Cu2HfS3 [P21/m], (100) surface, 12.1 Å film by PET-MAD-S 1.6+D3(BJ) (machine-learned potential) -> E_surf 0.5 J/m^2
Ga6PSb5 [P3m1, trigonal], V_Ga (q = 0) center (site 6 of 6), 36-atom simulation cell, with respect to the elemental phases by SevenNet-0 (machine-learned potential) -> E_f 1.1 eV
CsKPtTe2 [Imm2] by HSE06 (remark: doubtful) -> CBM effective mass 0.46 m_0
ZrWMoS6 [Cm], sheet, 2 layers by r2SCAN+D3(BJ) (remark: doubtful) -> valence band maximum below the vacuum level 6.2 eV
Ni2BaAs2O8 [R-3, rhombohedral], P_As center, 1-in-8 replacement by HSE06 -> a 4.933 angstrom, cell parameter along the c axis 24.10 angstrom, average distance from the dopant site to its 4 nearest neighbors 1.547 angstrom, volumetric strain based on volume per atom -0.958 %
Ga4PdNiCo4Ir2Mn4 [I-42m, tetragonal] by PBEsol -> magnetic moment 1.1 μ_B/atom
Pt5Mn [C2/m, monoclinic], Mn_Pt (q = 0) center (site 3 of 3), Mn-rich limit, 36-atom supercell by LDA (remark: doubtful: it includes the strain energy of another functional's geometry) -> E_f -0.5 eV
Nb2AlLuO8 [P1, triclinic], V_Nb (q = 0) center (5-fold site), 36-atom simulation cell by HSE06 -> average outward breathing displacement of the defect's nearest neighbours 0.205 angstrom, greatest distance moved by any host atom 0.572 angstrom
tetragonal pentavanadium trisilicide, (101) slab, t_film = 8.4 Å by HSEsol -> density of electronic states g(E) within roughly 0.2 eV on either side of the Fermi level 0.426 states/eV per atom
Bi2Ge2O7 [C2/m, monoclinic] by MACE-MPA-0 (machine-learned potential) -> mean atomic volume 15 Å^3/atom
Zr8Sc [P6/mmm, hexagonal] by r2SCAN -> computed bandgap energy 0.0 eV
CoYSb2 [P4/nmm, tetragonal], V_Y (q = 0) center, 32-atom simulation cell by PBEsol -> average outward breathing displacement of the defect's nearest neighbours -0.028 angstrom, greatest distance moved by any host atom 0.076 angstrom
ZnSb2 [P21/c, monoclinic], (001) slab, t_film = 8.6 Å by HSE06 -> valence band maximum below the vacuum level 4.8 eV
Al3Ga5P2As6 [Pm, monoclinic], Ge_Ga center (site 5 of 5), 1-in-10 replacement by r2SCAN -> a 6.902 angstrom, lattice parameter b 3.989 angstrom, cell parameter along the c axis 13.18 angstrom, average distance from the dopant site to its 4 nearest neighbors 2.482 angstrom, volumetric strain based on volume per atom 0.693 %
monoclinic barium bismuthate [C2/m, monoclinic], Y_Ba center, 1-in-6 replacement by PBEsol -> density of electronic states g(E) within roughly 0.4 eV on either side of the Fermi level 0.117 states/eV per atom
Al2Ca3Si2 [Immm, orthorhombic], (100) slab, t_film = 10.2 Å by optPBE-vdW -> density of electronic states g(E) within roughly 0.2 eV on either side of the Fermi level 0.787 states/eV per atom
ZnHf5 [Cmmm, orthorhombic], (010) slab, t_film = 19.4 Å by EV93 -> density of electronic states g(E) within roughly 0.2 eV on either side of the Fermi level 1.190 states/eV per atom
MoTiW2Te8 [P3m1, trigonal], As_Te center (site 8 of 8), 1-in-24 replacement by rVV10 -> density of electronic states g(E) within roughly 0.4 eV on either side of the Fermi level 0.412 states/eV per atom
YLi2CsBr6 [P1, triclinic], Zn_Li center (site 2 of 2), 1-in-6 replacement by PBEsol -> substitutional energy 3.3 eV
Ga2SeS [R3m, rhombohedral], sheet, 2-layer-thick film by HSE06@PBE (remark: doubtful) -> valence band maximum below the vacuum level 5.9 eV
ThSi2-type uranium disilicide, (100) slab, t_film = 3.8 Å by PBEsol -> E_surf 2.0 J/m^2
PbMgS2 [C2/m, monoclinic], (100) slab, t_film = 14.0 Å by HSE06 -> computed min. direct gap 2.023 eV
fcc elemental silver, (311) slab, t_film = 12.2 Å by r2SCAN+SOC -> computed bandgap energy 0.0 eV; vs measured: bulk Ag (Fm-3m): band gap = 0 eV (a metal, no gap)
Cr3Si-type triniobium aluminide, Ta_Nb center, 1-in-24 replacement by r2SCAN -> a 5.180 angstrom, average distance from the dopant site to its 14 nearest neighbors 2.999 angstrom, volumetric strain based on volume per atom 0.060 %